Computed values

## clean Al(110) surface after uptake of 13.3 I atoms/nm², surface area of 0.90 nm² per cell
r2SCAN+rVV10 results
remark: a rebuilt layer, which a real surface needn't reach
Bader charge before modification (mean), lifted surface Al bonded to 3 added I: -0.07 e
average Bader charge after modification on lifted surface Al bonded to 3 added I: 1.02 e
Al–Al distance prior to modification, averaged over the intact back bonds of a lifted surface Al that ends up bound to 3 added I: 2.822 Å
mean length after the modification step of the back bonds to aluminum that remain intact, at a lifted surface aluminum atom bonded to 3 of the added iodine atoms: 2.644 Å

## OH-terminated amorphous Al2O3 (7.2 OH nm⁻²), S atom (bonded to O of the surface; accepting 2 H bonds from O) of adsorbed atomic S, surface coverage 0.90 nm⁻²
HSE06 ΔSCF on r2SCAN+rVV10 geometries results
remark: not checked against measurements; one small patch, and a learned potential made the glass; the surface is metastable, as it has a lower form; at best metastable, as a reacted form is lower; less sure, as electrons probably drifted into a level that the hole pulls down
S 2p3/2 chemical shift referenced to the sulfur atom bonded to 2 H in the free H2S molecule: -2.61 eV

## romarchite (tin(II) oxide), B_{O} center, Δμ_i = 0 for all elements, relative to the elemental phases
r2SCAN+rVV10 with HSE06 band edges results
remark: an unsure finite-size correction; not checked against measurements
defect formation energy E^f for a mid-gap Fermi level: 6.51 eV
stable charge state q at midgap E_F: 2 e

## beta-Ga2O3 (C2/m), Fe on Ga's site, charge +1, spin 2, on the Ga site with 6 O at a mean 2.00 Å, about C1 symmetry, nucleus: O with 3 Ga at 1.90 to 2.18 Å and 1 Fe at 1.91 Å, 1.91 Å from the atom with the most spin
PBEsol on HSE06 geometries results
remark: the ground state is unsure
isotropic ¹⁷O hyperfine constant A_iso: -4.40 MHz
anisotropic ¹⁷O hyperfine coupling constant b (A∥ = a + 2b): 1.41 MHz
e²qQ/h for ¹⁷O: -3.13 MHz
Voronoi atomic spin population ρ: 0.016 electrons

## cubic diindium trioxide, Na_{In} center, charge -1, spin 1/2, on the In site with 6 O at a mean 2.18 Å, about C1 symmetry, nucleus: Na with 6 O at 2.29 to 2.48 Å, part of the defect, 2.48 Å from the atom with the most spin
PBEsol on HSE06 geometries results
remark: this charge is never the stable one; the isotropic part lacks core polarization
²³Na isotropic hyperfine coupling constant: -4.17 MHz
anisotropic HFCC b for Na-23 (A_parallel = a + 2b): 0.76 MHz

## Zr-substituted perovskite SrTiO3 (1 Zr on Ti sites per 4 formula units), (110)-oriented film under +2% biaxial strain, space group P1
DD-PBE0 on r2SCAN+rVV10 geometries results
remark: not checked against measurements; for one orientation of the dopants
calculated band-gap energy: 4.07 eV

## wurtzite AlN alloyed with Gd at 16.7% of the cation sites, (0001) film, biaxial strain ε = +2%, one Al40Gd8N48 quasirandom cell, lowest-lying unconstrained +P to −P path found, 48 f.u.
HSE06 on r2SCAN+rVV10 geometries results
remark: 4f levels left out
calculated band-gap energy (at the transition state): 3.97 eV

## reaction WF2* + H* → WF* + HF* on Si-terminated tetragonal WSi2(112)
rev-vdW-DF2 results
remark: the saddle is only one stage's, and another may be higher; DFT didn't follow the whole path
breaking W-F bond distance at the TS: 2.21 Å
forming F-H bond distance at the TS: 1.24 Å
abs(ν_imag) at the TS, rigid slab: 1180 cm-1
net adsorbate charge at the transition state from Bader analysis: -0.07 e
zero-point energy contribution to the forward activation barrier: -0.08 eV